First-principles data

* Sc3In/3C-SiC(100) Schottky junction: r²SCAN with HSE06 band edges (remark: this method failed its lab check) electron barrier 0.26 eV, hole barrier 1.96 eV
* cubic TaC(100) contact on cubic BP(100): r²SCAN+rVV10 with HSE06 band edges (remark: this method failed a lab check: a barrier's change between two metals on one substrate) electron barrier 1.22 eV, hole barrier 0.73 eV
* La on BAs(001): r²SCAN with HSE06 band edges (remark: this method failed a lab check: a barrier's change between two contacts on one III–V crystal; this method failed a lab check: a barrier's change between two nitrides or other such compounds on Si or Ge) electron barrier 1.17 eV, hole barrier 0.59 eV
* Sc-for-Ni substitution at the NiSi2/Si interface, NiSi2(001) ∥ Si(001), sheet concentration of 1.69×10¹⁴ atoms/cm²: r2SCAN meta-GGA (remark: another sort of site lies lower; the Fermi level reaches a band edge; a lone dopant may differ; an idealized interface; this method failed its lab check) electron barrier 0.00 eV, hole barrier 0.78 eV
* Cr3Si on Ge(111): r²SCAN with HSE06 band edges electron barrier 0.60 eV, hole barrier 0.05 eV
* MoIr on 6H-SiC(000-1): r²SCAN with HSE06 band edges (remark: this method failed its lab check) electron barrier 0.75 eV, hole barrier 2.16 eV
* amorphous Al0.6Hf0.4O1.46N0.16 on 4H-SiC: r²SCAN with hybrid band edges (remark: a learned potential made the glass; this method failed a lab check: barrier for electrons) electron barrier 0.923 eV
* Ti0.8Ho0.2O1.16N0.5/4H-SiC interface: r²SCAN with hybrid band edges (remark: a learned potential made the glass; this method failed a lab check: barrier for electrons; 4f levels left out) electron barrier -0.854 eV
* IrGa/H-terminated diamond(110) Schottky junction: r²SCAN with HSE06 band edges (remark: this method failed its lab check) electron barrier 4.92 eV, hole barrier 0.38 eV
* cubic ScPt(110) contact on monoclinic La2Si2O7(011): r²SCAN+rVV10 with HSE06 band edges (remark: this method failed a lab check: a barrier's change between two metals on one substrate) electron barrier 2.24 eV, hole barrier 4.71 eV
* trigonal Sb2Te(0001) contact on chalcopyrite CuInTe2(110): r²SCAN+rVV10 with HSE06 band edges (remark: this method failed a lab check: a barrier's change between two metals on one substrate) electron barrier 0.51 eV, hole barrier 0.33 eV
* amorphous In0.6Ta0.4O1.9 on GaP: r²SCAN with hybrid band edges (remark: a learned potential made the glass; this method failed its lab check) electron barrier -0.328 eV, hole barrier 2.48 eV
* (0001)-oriented Y3Si5 contact on (111)-oriented silicon, with arsenic substituted for silicon at the interface, sheet concentration of 1.3×10¹⁴ atoms/cm²: HSE06 hybrid DFT (remark: a lone dopant may differ; an idealized interface; the same calculation in r2SCAN failed its lab check) electron barrier 0.18 eV, hole barrier 0.97 eV
* cubic HoTl(110) contact on SiO2(110) (I-42d): r²SCAN+rVV10 with HSE06 band edges (remark: this method failed a lab check: a barrier's change between two metals on one substrate; 4f levels left out) electron barrier 2.31 eV, hole barrier 5.52 eV
* TaPd3/3C-SiC(100) Schottky junction: r²SCAN with HSE06 band edges (remark: this method failed its lab check) electron barrier 0.74 eV, hole barrier 1.48 eV
* SrVO3/3C-SiC(100) Schottky junction: r²SCAN with HSE06 band edges (remark: this method failed its lab check) electron barrier -0.10 eV, hole barrier 2.32 eV
* Fm-3m Cu(110) on I41/a NbO2(100): r²SCAN+rVV10 with HSE06 band edges (remark: this method failed a lab check: a barrier's change between two metals on one substrate) electron barrier 0.58 eV, hole barrier 0.94 eV
* Zr-terminated SrZrO3(101) covered by Ag(001): r²SCAN+rVV10 with HSE06 band edges electron barrier 1.78 eV
* orthorhombic PdGe(101) contact on chalcopyrite MgGeP2(110): r²SCAN+rVV10 with HSE06 band edges (remark: this method failed a lab check: a barrier's change between two metals on one substrate) electron barrier 1.18 eV, hole barrier 0.91 eV
* La substituting for Ti at the C54-TiSi2(010)/Si(001) interface, sheet concentration of 1.35×10¹⁴ atoms/cm²: HSE06 hybrid DFT (remark: a lone dopant may differ; an idealized interface; the same calculation in r2SCAN failed its lab check) electron barrier 0.35 eV, hole barrier 0.80 eV
* NiP on GaAs(001): r²SCAN with HSE06 band edges (remark: this method failed its lab check) electron barrier 0.74 eV, hole barrier 0.48 eV
* C15 PrPt2(100) contact on tetragonal BaMoO4(001): r²SCAN+rVV10 with HSE06 band edges (remark: this method failed a lab check: a barrier's change between two metals on one substrate; 4f levels left out) electron barrier 1.06 eV, hole barrier 4.47 eV
* Ta0.7Ga0.3O2.2/GaN interface: r²SCAN with hybrid band edges (remark: a learned potential made the glass; this method failed a lab check: barrier for electrons) electron barrier 1.529 eV
* La on ZnO(10-10): r²SCAN with HSE06 band edges (remark: this method failed its lab check) electron barrier -0.12 eV, hole barrier 2.62 eV